DFT results

## CuIn4Ni (P4/mmm)
r2SCAN+rVV10 results
E_f: -0.13 eV per atom

## Ga3InP2Sb2 (R3m), cell parameters taken from InGa3As2Sb2
r2SCAN results
remark: without LO-TO splitting
highest Γ-point phonon frequency: 337 cm⁻¹

## Br2ClInMg (P4/mmm), +3% [110] uniaxial strain, lateral dimensions fixed
HSE06 results
average nearest-neighbor distance: 2.799 angstrom
smallest first-neighbour distance of chlorine: 2.444 angstrom
longest Cl–X distance (X = first-shell neighbor): 2.444 angstrom

## IrMoNbRu (Pmmm), cell parameters taken from NbRuIrCo
sX-LDA results
mean density of states in a window of roughly ±0.2 eV centred on EF: 0.714 states/eV per atom
Fermi-surface average of vF: 7.576 10⁵ m/s

## SrRuTeO6 (P312), -0.8% uniaxial strain along [0001]
PBEsol results
remark: without LO-TO splitting
highest Γ-point phonon frequency: 661 cm⁻¹

## N2WZn (P63/mmc)
HSE06 results
calculated band gap Eg: 0.96 eV

## ordered W0.25Mo0.75Te2 (Imm2), (010) plane strained biaxially by +3%
r2SCAN+rVV10 results
E_strain: 21.37 meV/atom
mean biaxial stress (tension positive): 4.269 GPa

## K3Ag3P2 (R-3m)
r2SCAN results
calculated density: 3.954 g/cm3
average nearest-neighbor distance: 2.811 angstrom
lattice parameter a: 5.930 angstrom
length of lattice vector c: 20.80 angstrom
average of the 3 shortest interatomic distances from the P site: 2.456 angstrom